* NbW3S8 in Cm, -3% uniaxial strain along [010]: LAK DOS near E_F (about ±0.4 eV) 0.286 states/eV per atom
* LaZn3Si2 in P6/mmm, started as P6/mmm: GGA-PBEsol DOS near E_F (about ±0.4 eV) 0.436 states/eV per atom
* 312 MAX phase Ti3C2Ge, -3% uniaxial strain along [1-100]: GGA-PBEsol DOS near E_F (about ±0.4 eV) 0.310 states/eV per atom, E_strain 12.70 meV atom⁻¹, uniaxial stress (+ tensile, − compressive) -10.71 GPa
* Cu2Mn3VO8 in R-3m: GGA-PBEsol DOS near E_F (about ±0.4 eV) 0.543 states/eV per atom, spin polarization around the Fermi energy 1.61 %, largest local magnetic moment (spin contribution) 2.519 μB